{"compound": "polar Pca2₁ Hf₀.₅Zr₀.₅O₂ containing Ga on 6.25% of cation sites together with compensating O-site vacancies on 1.56% of O sites", "system": "(001) layer biaxially strained by +2%, one Hf₁₅Zr₁₅Ga₂O₆₃ quasirandom cell, no configurational averaging", "method": "r2SCAN+rVV10", "effective coordination number of O": 3.2, "average bond length of O [Å]": 2.128}
{"compound": "antipolar Pbca phase of ZrO₂ with 3.12% of the cations replaced by Gd, another 3.12% by Sc and 1.56% of the O atoms removed for charge compensation", "system": "fully relaxed Zr₃₀GdScO₆₃ supercell, one special quasi-random structure", "method": "r2SCAN+rVV10", "effective coordination number of O": 3.4, "average bond length of O [Å]": 2.147}
{"compound": "La,Nb-codoped polar orthorhombic ZrO₂ (Pca2₁) with 6.25% La and 6.25% Nb on the cation sites", "system": "(001) layer biaxially strained by -2%, one Zr₂₈La₂Nb₂O₆₄ quasirandom cell, no configurational averaging", "method": "r2SCAN+rVV10", "effective coordination number of O": 3.3, "average bond length of O [Å]": 2.129}
{"compound": "non-polar orthorhombic Hf₀.₅Zr₀.₅O₂ (space group Pbcn) with substitutional tungsten at 6.25% of cation sites and charge-compensating vacancies at 3.12% of cation sites", "system": "fully relaxed Zr₁₅Hf₁₄W₂O₆₄ supercell, one special quasi-random structure", "method": "r2SCAN+rVV10", "effective coordination number of O": 2.8, "average bond length of O [Å]": 2.071}
{"compound": "polar Pca2₁ Hf₀.₅Zr₀.₅O₂ containing Sc on 12.5% of cation sites together with compensating O-site vacancies on 3.12% of O sites", "system": "(001) layer biaxially strained by +2%, one Hf₁₄Zr₁₄Sc₄O₆₂ quasirandom cell, no configurational averaging", "method": "r2SCAN+rVV10", "effective coordination number of O": 3.3, "average bond length of O [Å]": 2.143}
{"compound": "Hf₀.₅Zr₀.₅O₂ in the tetragonal P42/nmc structure with Nd replacing 18.8% of the cations, charge-balanced by vacancies on 4.69% of the O sites", "system": "fully relaxed Hf₁₃Zr₁₃Nd₆O₆₁ supercell, one special quasi-random structure", "method": "r2SCAN+rVV10", "remark": "the tetragonal cell is distorted, and is tetragonal only on average; nearer to cubic than to tetragonal", "effective coordination number of O": 3.4, "average bond length of O [Å]": 2.168}
{"compound": "tetragonal (P42/nmc) HfO2 with La on 3.12% of the cation sites, Al on 3.12% of the cation sites and compensating vacancies on 1.56% of the O sites", "system": "stress-free, one quasi-random Hf30LaAlO63 cell", "method": "r2SCAN+rVV10", "remark": "the tetragonal cell is distorted, and is tetragonal only on average", "effective coordination number of O": 3.3, "average bond length of O [Å]": 2.126}
{"compound": "polar orthorhombic (Pca21) Hf0.5Zr0.5O2 with Ti on 6.25% of the cation sites", "system": "clamped to the polar phase's (111) plane at -3% biaxial strain, in its own lowest orientation, one quasi-random Hf15Zr15Ti2O64 cell", "method": "r2SCAN+rVV10", "effective coordination number of O": 3.4, "average bond length of O [Å]": 2.105}
{"compound": "antipolar Pbca-Hf₀.₅Zr₀.₅O₂ with 12.5% of the host cations replaced by ytterbium and 3.12% of the oxygen sites left vacant to compensate", "system": "fully relaxed Hf₁₄Zr₁₄Yb₄O₆₂ supercell, one special quasi-random structure", "method": "r2SCAN+rVV10", "effective coordination number of O": 3.4, "average bond length of O [Å]": 2.142}
{"compound": "antipolar Pbca-Hf₀.₅Zr₀.₅O₂ with 6.25% of the host cations replaced by lanthanum and 1.56% of the oxygen sites left vacant to compensate", "system": "on a (111) polar-phase template at -2% epitaxial strain, in its own energetically favored orientation, one Hf₁₅Zr₁₅La₂O₆₃ quasirandom configuration", "method": "r2SCAN+rVV10", "effective coordination number of O": 3.4, "average bond length of O [Å]": 2.130}
{"compound": "antipolar Pbca-Hf₀.₅Zr₀.₅O₂ with 9.38% of the host cations replaced by cadmium and 4.69% of the oxygen sites left vacant to compensate", "system": "fully relaxed Zr₁₅Hf₁₄Cd₃O₆₁ supercell, one special quasi-random structure", "method": "r2SCAN+rVV10", "effective coordination number of O": 3.4, "average bond length of O [Å]": 2.142}
{"compound": "antipolar Pbca polymorph of Hf₀.₅Zr₀.₅O₂ containing 12.5% lanthanum in its cation sublattice and 6.25% fluorine in its anion sublattice", "system": "fully relaxed Hf₁₄Zr₁₄La₄O₆₀F₄ supercell, one special quasi-random structure", "method": "r2SCAN+rVV10", "effective coordination number of O": 3.3, "average bond length of O [Å]": 2.153, "effective coordination number of F": 2.7, "average bond length of F [Å]": 2.242}
{"compound": "Hf₀.₅Zr₀.₅O₂ in the tetragonal P42/nmc structure with Sr replacing 3.12% of the cations, charge-balanced by vacancies on 1.56% of the O sites", "system": "on a (111) polar-phase template at -1% epitaxial strain, in its own energetically favored orientation, one Zr₁₆Hf₁₅SrO₆₃ quasirandom configuration", "method": "r2SCAN+rVV10", "remark": "the tetragonal cell is distorted, and is tetragonal only on average", "effective coordination number of O": 3.3, "average bond length of O [Å]": 2.141}
{"compound": "antipolar Pbca-Hf₀.₅Zr₀.₅O₂ with 6.25% of the host cations replaced by aluminum and 1.56% of the oxygen sites left vacant to compensate", "system": "on a (001) polar-phase template at +2% epitaxial strain, in its own energetically favored orientation, one Hf₁₅Zr₁₅Al₂O₆₃ quasirandom configuration", "method": "r2SCAN+rVV10", "effective coordination number of O": 3.3, "average bond length of O [Å]": 2.130}
{"compound": "t-phase ZrO₂ (space group P42/nmc) with 3.12 cation% Y and 3.12 cation% Ta", "system": "fully relaxed Zr₃₀YTaO₆₄ supercell, one special quasi-random structure", "method": "r2SCAN+rVV10", "effective coordination number of O": 3.3, "average bond length of O [Å]": 2.151}
{"compound": "Fe-doped monoclinic Hf₀.₅Zr₀.₅O₂ (P21/c) with Fe on 18.8% of cation sites and charge-compensating vacancies on 4.69% of O sites", "system": "fully relaxed Hf₁₃Zr₁₃Fe₆O₆₁ supercell, one special quasi-random structure", "method": "r2SCAN+rVV10", "remark": "an electronic state is unsure", "effective coordination number of O": 3.3, "average bond length of O [Å]": 2.100}
{"compound": "tetragonal (P42/nmc) HfO₂ co-doped with Y on 3.12% and Gd on 3.12% of the cation sites, with compensating vacancies on 1.56% of the O sites", "system": "fully relaxed Hf₃₀YGdO₆₃ supercell, one special quasi-random structure", "method": "r2SCAN+rVV10", "effective coordination number of O": 3.4, "average bond length of O [Å]": 2.150}
{"compound": "tetragonal (P42/nmc) ZrO₂ co-doped with La on 6.25% and Si on 3.12% of the cation sites, with compensating vacancies on 1.56% of the O sites", "system": "fully relaxed Zr₂₉La₂SiO₆₃ supercell, one special quasi-random structure", "method": "r2SCAN+rVV10", "effective coordination number of O": 3.2, "average bond length of O [Å]": 2.129}
{"compound": "Hf₀.₅Zr₀.₅O₂ in the tetragonal P42/nmc structure with Co replacing 9.38% of the cations, charge-balanced by vacancies on 4.69% of the O sites", "system": "fully relaxed Zr₁₅Hf₁₄Co₃O₆₁ supercell, one special quasi-random structure", "method": "r2SCAN+rVV10", "effective coordination number of O": 3.5, "average bond length of O [Å]": 2.138}
{"compound": "tetragonal (P42/nmc) ZrO₂ co-doped with La on 6.25% and Ga on 6.25% of the cation sites, with compensating vacancies on 3.12% of the O sites", "system": "fully relaxed Zr₂₈La₂Ga₂O₆₂ supercell, one special quasi-random structure", "method": "r2SCAN+rVV10", "effective coordination number of O": 3.2, "average bond length of O [Å]": 2.137}
{"compound": "Na-Sc co-doped wurtzite ZnO with 4.17% Na and 4.17% Sc on the cation sites", "system": "fully relaxed Zn₄₄Na₂Sc₂O₄₈ supercell, one special quasi-random structure", "method": "r2SCAN+rVV10", "effective coordination number of O": 3.9, "average bond length of O [Å]": 1.972}
{"compound": "La,W-codoped polar orthorhombic HfO₂ (Pca2₁) with 12.5% La and 6.25% W on the cation sites", "system": "fully relaxed Hf₂₆La₄W₂O₆₄ supercell, one special quasi-random structure", "method": "r2SCAN+rVV10", "effective coordination number of O": 3.1, "average bond length of O [Å]": 2.118}
{"compound": "Cd-doped orthorhombic Pbcn Hf₀.₅Zr₀.₅O₂ with 3.12% of cation sites doped and charge-compensating O vacancies on 1.56% of O sites", "system": "fully relaxed Zr₁₆Hf₁₅CdO₆₃ supercell, one special quasi-random structure", "method": "r2SCAN+rVV10", "effective coordination number of O": 2.9, "average bond length of O [Å]": 2.088}
{"compound": "co-substituted layered hexagonal AlN (no buckling allowed) with Zn at a cation fraction of 8.33% and O at an anion fraction of 8.33%", "system": "fully relaxed Al₄₄Zn₄N₄₄O₄ supercell, one special quasi-random structure", "method": "r2SCAN+rVV10", "effective coordination number of O": 3.9, "average bond length of O [Å]": 1.961}